Computed values

Crystal & Space group & Functional & Volume [Å³/atom] \\
\hline
Cu5Al6 & Immm & DFT-r2SCAN & 13.6 \\